| Compound | Case | Theory | Remark | Adsorption energy (negative if bound) [eV] |
|---|---|---|---|---|
| SiH3(NEt2) adsorbed on bare Si(100), with buckled dimers (p(2×2)) | undissociated, 0.85 molecules/nm² | RPBE-D3//r2SCAN+rVV10 | the same calculation in r2SCAN+rVV10 missed its lab check; at best metastable, as a reacted form is lower in r2SCAN+rVV10 | -1.36 |
| adsorbed HNiPr2 on alpha-cristobalite SiO2(101), 4.9 single SiOH/nm² | undissociated, 0.61 molecules/nm² | RPBE-D3//r2SCAN+rVV10 | the same calculation in r2SCAN+rVV10 missed its lab check | -0.97 |
| Br2 adsorbed on Ru(0001) bearing a monolayer H overlayer in fcc hollows | undissociated, 0.99 molecules/nm² | rev-vdW-DF2 | not checked against measurements; at best metastable, as a reacted form is lower in r2SCAN+rVV10 | -0.40 |
| SiMe2(NMe2)2 adsorbed on fluorinated monoclinic HfO2(-111), with 18.3 F per nm² | undissociated, 0.76 molecules/nm² | HSE06-D3//r2SCAN+rVV10 | not checked against measurements; the surface is metastable, as it has a lower form; a bond of the surface opens | -2.05 |
| HF adsorbed on amorphous Si3N4 with 4.3 NH2 and 4.3 NH per nm² | coverage 0.86 per nm², intact | ωB97M-V//r2SCAN+rVV10 | not checked against measurements; one small patch, and a learned potential made the glass; the surface is metastable, as it has a lower form | -0.89 |
| GeBr4 on hydroxylated α-Al2O3(0001) with 15.3 bridging OH per nm² | undissociated, 0.73 molecules/nm² | HSE06-D3//r2SCAN+rVV10 | not checked against measurements | -0.74 |
| MoOCl4 on Si-terminated tetragonal MoSi2(112) in the presence of preadsorbed hydrogen (7.3 × 10¹⁴ atoms/cm²) | supercell area of 1.24 nm² | rev-vdW-DF2 | this method missed its lab check on clean surfaces; the layer rearranges into a higher form than its reference, and a lower one may exist | -2.33 |
| MoO2(acac)2 adsorbed on Mo(110) precovered with 24.0 B per nm² | 1.75 nm² cell, acac: acetylacetonate | optB88-vdW//rev-vdW-DF2 | the same calculation in rev-vdW-DF2 missed its lab check on clean surfaces; a ligand has nearly left the adsorbed molecule; the search may have missed a lower arrangement of the layer | -3.16 |
| InCl3 adsorbed on bare anatase TiO2(101) | coverage 0.86 per nm², intact | rev-vdW-DF2//r2SCAN+rVV10 | not checked against measurements; counts from the monomer, though the vapour can be largely dimers | -1.84 |